Q: What does GGA-PBEsol give for a neutral F interstitial in LaCoN3 [No. 12] (30 atoms per supercell)?
A: The total spin moment m_s of the cell is 1 Bohr magnetons and the maximum local spin moment is 0.170 Bohr magnetons.

Task: estimate the mBJ result for a neutral Al vacancy in GaAl6BN8 [No. 216] (32 atoms per supercell).
Answer: total spin moment m_s of the cell 3 Bohr magnetons and maximum local spin moment 0.588 Bohr magnetons

Q: What does BEEF-vdW give for a neutral Th-on-K antisite (4-fold site) in K4ThO4 [No. 12] (27 atoms per supercell) (remark: doubtful)?
A: The total spin moment m_s of the cell is 0.333 Bohr magnetons and the maximum local spin moment is 0.034 Bohr magnetons.

Task: estimate the HSE result for a C-on-N substitution (site 1 of 7) in Zr2Ti2Cr3N7 [No. 160] (14.3% C substitution).
Answer: total spin moment m_s of the cell 7.832 Bohr magnetons and maximum local spin moment 2.637 Bohr magnetons